Computed values

WTiMo2S8 (No. 156), neutral S monovacancy (V_S) (site 7 of 8), 36-atom cell | r2SCAN meta-GGA | density of states within about 0.4 eV of the Fermi energy: 0.187 states/eV per atom
MnPdNiGa (No. 119), (100) facet, 3.8 Å film | GGA-PBEsol (remark: doubtful) | near-EF spin polarization: -0.72 %
PdSiSe3 (No. 12) | HSE06 hybrid DFT | median optical excitation energy: 5.163 eV
Ga3Al3PAs5 (No. 6), neutral Al interstitial (Al_i), 24-atom cell | HSE06 hybrid DFT | calculated largest gap near EF: 0.805 eV | calculated HOMO-LUMO energy gap ΔEHL: 0.000 eV
Y3Ga2Sn2 (No. 12) | HSE06 hybrid DFT | mean atomic volume: 24.7 Å³ per atom
Sr2TiPbO6 (No. 14), neutral O monovacancy (V_O) (site 3 of 3), 40-atom cell, from the pure elements | BEEF-vdW (remark: doubtful: it includes the strain energy of another functional's geometry) | formation enthalpy: 1.94 eV
Pb4Sn3Se2Te5 (No. 8), Na-on-Pb substitution (Na_Pb) (site 4 of 4), 1 in 12 | DFT-LDA | calculated largest gap near EF: 0.229 eV | calculated HOMO-LUMO energy gap ΔEHL: 0.000 eV
MgNbOsGa (F-43m), (110) surface, 6.6 Å film | PBEsol+DMFT | long-time d-shell moment in the paramagnet (maximum over sites): 0.261 μ_B | maximum instantaneous local moment of a d shell: 1.780 μ_B | ratio of the quasiparticle effective mass to the band mass: 1.090
ordered In1.5Ga1.5S4 (No. 44), neutral In monovacancy (V_In) (6-fold site), 28-atom cell | optPBE-vdW | density of states within about 0.4 eV of the Fermi energy: 0.117 states/eV per atom
Rh2Au3Zn4 (No. 164), (10-10) facet, 14.8 Å film | HSE06 hybrid DFT | calculated VBM–CBM gap: 0.00 eV
RbHS (No. 11), (010) facet, 20.2 Å film | HLE17 | electron affinity: 1.69 eV
CdHg2Se2Te (No. 36), (100) facet, 6.6 Å film | DFT-LDA | calculated minimum direct energy gap: 1.486 eV
AuBi2F12 (No. 2), freestanding sheet, 2 layers | rVV10 | calculated VBM–CBM gap: 0.00 eV
SrCuSn2 (Cmcm), (001) surface, 4.5 Å film | GGA-PBEsol | mean NN distance: 2.726 Å | slab thickness between the outermost nuclei: 2.406 Å | shortest nearest-neighbor distance: 2.550 Å
Ta2W3Mo2 (No. 12) | GGA-PBEsol | enthalpy of formation: -0.11 eV atom⁻¹
Ga3NPAs (No. 44) | PET-OMAD-S+D3(BJ) (machine-learned potential) | elastic Debye temperature θD: 390.3 K
CoPt2Ni (No. 25), (110) facet, 4.3 Å film | PBEsol+DMFT | long-time d-shell moment in the paramagnet (maximum over sites): 1.685 μ_B | maximum instantaneous local moment of a d shell: 1.971 μ_B | ratio of the quasiparticle effective mass to the band mass: 3.124
CsRbCd2Sb2 (No. 99), In-on-Cd substitution (In_Cd), 1 in 8 | r2SCAN meta-GGA | a: 5.024 Å | c-axis length: 8.713 Å | mean distance between the dopant and its 4 nearest neighbours: 2.986 Å | ΔV/V (per-atom volumes): 1.288 %
CoNiCu4 (Cm), (010) surface, 7.4 Å film | r2SCAN meta-GGA (remark: doubtful) | vacuum work function: 4.38 eV
PdNiSn2 (P-3m1), (10-10) surface, 6.9 Å film | r2SCAN meta-GGA | γ_surf: 1.07 J/m^2
YZrZn4 (No. 216), neutral Zr monovacancy (V_Zr), 24-atom cell, from the pure elements | GGA-PBEsol | formation enthalpy: 0.96 eV
Ga2Al6B8CN15 (No. 1) | r2SCAN meta-GGA | calculated largest gap near EF: 2.664 eV
YFe2Ge2 (No. 139) | GGA-PBEsol | density of states within about 0.4 eV of the Fermi energy: 0.943 states/eV per atom | near-EF spin polarization: -40.62 % | largest local spin magnetic moment μ_spin: 0.640 μ_B
Ti4Zr2CoRh5 (No. 139) | HSE12 | density of states within about 0.4 eV of the Fermi energy: 0.347 states/eV per atom | near-EF spin polarization: 25.83 % | largest local spin magnetic moment μ_spin: 1.870 μ_B